DFT results

PBEsol on HSE06 geometries gives B on Ga's site next to Sc on Ga's site in wurtzite GaN (space group P63mc) (charge +1, spin 1/2, about Cs symmetry, nucleus: Ga with 4 N at 1.92 to 1.94 Å, 1.94 Å from the atom with the most spin, mean of 2 alike) a nuclear quadrupole coupling constant (NQCC) of gallium-69 of 10.2 MHz and a Voronoi spin population of the atom of -0.001 electrons.
PBEsol on HSE06 geometries gives Sn substituting for Ga neighboring N substituting for O (Sn_Ga–N_O) in monoclinic gallium oxide (charge +1, spin 1/2, on the Ga site with 6 O at a mean 2.00 Å and the O site with 3 Ga at a mean 1.87 Å, about Cs symmetry, nucleus: Ga with 3 O at 1.82 to 1.85 Å and 1 N at 1.89 Å, 1.89 Å from the atom with the most spin, mean of 2 alike) a nuclear quadrupole coupling constant (NQCC) of gallium-69 of 15.6 MHz and a Voronoi spin population of the atom of 0.000 electrons.